N3 Nb1 Ti1 Zr1 (P3̄m1) by vdW-DF → density of states within about 0.4 eV of the Fermi energy 0.328 states/eV per atom
IrSiGe (Pmn21) by hybrid DFT (HSE06) → density of states within about 0.4 eV of the Fermi energy 0.268 states/eV per atom, maximum zone-centre vibrational frequency of the computational cell 448.9 1/cm, energy relative to the composition-weighted average of IrGe₂ and IrSi₂ in their Pnnm forms -9.702 meV atom⁻¹
TiW3 (C2/m) by hybrid DFT (HSE06) → density of states within about 0.4 eV of the Fermi energy 0.575 states/eV per atom
Ga4 Hf1 Sb4 Sc3 (I4mm) by HISS → density of states within about 0.4 eV of the Fermi energy 0.302 states/eV per atom